Calculated properties

Rh₅Cu₂SiB₂ in P4/mbm, No. 127 | DFT (r2SCAN) | optical reflectivity R at 450 nm 48 % | optical reflectivity R at 550 nm 49 % | optical reflectivity R at 633 nm 50 % | optical reflectivity R at 650 nm 50 %
Tl₃MnIn₃Cl₈ in R-3m, No. 166 | r2SCAN+U+rVV10 | indium 5s band centre (filled states only, valence band top at zero) -2.31 eV | 5p orbital population per In atom (occupied states) 0.8 | 3p orbital population per Cl atom (occupied states) 5.5 | chlorine 3p band centre (filled states only, valence band top at zero) -3.00 eV